First-principles data

compound & symmetry & method & remark & conduction-band effective mass [m_0] \\
\hline
Sr6ZrO8 & Fm-3m & vdW-DF3-opt2 & - & 0.49 \\
TaNbAs2O10 & Amm2 & r²SCAN+D3(BJ) & doubtful & 1.95 \\
ScIn2N3 & Cmc21 & r²SCAN & - & 0.23 \\
ordered In0.2Ga0.8Sb & Imm2 & r²SCAN & doubtful: the gap is so narrow that the bands may be inverted & 0.02 \\
Li5InO4 & C2/m & r²SCAN & - & 0.56 \\
ordered In0.125Al0.875As0.625Sb0.375 & R3m & r²SCAN & - & 0.11 \\
Ba2In2O5 & P4/mmm & mBJ & - & 0.32 \\
FrLuS2 & P63/mmc & r²SCAN & - & 0.44 \\
ordered InPSTe2.5Se0.5 & P1 & r²SCAN & - & 0.68 \\
BaMg7O8 & P-6m2 & PBEsol+D3 & - & 0.28 \\
Mg2In2S2Se3 & P-3m1 & MGGAC & - & 0.23 \\
Rb2LaBiTe4 & P2/m & mTASK & - & 0.36 \\